amorphous SiO2 with 4.1 OH per nm², reaction O-H* + O-Zr(NEt2)3* → (O)2Zr(NEt2)2* + HNEt2 (later ligand exchange; following O-H* + Zr(NEt2)4 → O-Zr(NEt2)3* + HNEt2; the grafted Zr is bonded to one O of the surface), 1.45 nm² cell; HSE06-D3(BJ)//r2SCAN+rVV10 (remark: one patch of a glass that a learned potential made); theoretical gap of the thin slab with its surface states (before the step) 4.68 eV; highest occupied level of the slab (before the step, relative to vacuum) -5.84 eV; lowest unoccupied level of the slab (before the step, relative to vacuum) -1.16 eV; theoretical gap of the thin slab with its surface states (at the transition state) 4.89 eV